DFT results

breaking of the Si-Ge bond in a cluster model of SiGe, SiH$_2$(GeH$_3$)-GeH$_3$, on reaction with OH⁻ in the aqueous phase, 1 extra explicit H2O, 1 M etchant, associative mechanism / LC-ωPBE-D3(BJ)/SMD//B3LYP-D4 (remark: this method missed its lab check; with so few waters the barrier may be far off; ωB97M-V's barriers for Ge and SiGe are far above those from measured etch rates) / Gibbs free energy barrier at 25 °C (largest rise from the reactants or any preceding minimum): 44.7 kJ mol⁻¹ / log10 of the Eyring rate constant per bond (s⁻¹) at 25 °C and 1 M etchant: 5.0
aqueous cleavage of the Si-Si bond of Si(OSiH3)2(SiH3)-SiH3 (a cluster model of silicon under its native oxide) by F⁻, extra explicit waters: 3, etchant: 1 M, mechanism: associative, path: alternative to the lowest found / ωB97M-V/SMD//B3LYP-D4 (remark: this method missed its lab check; rough, as a constrained structure stands in for a saddle) / Gibbs free energy barrier at 25 °C (largest rise from the reactants or any preceding minimum): 58.6 kJ mol⁻¹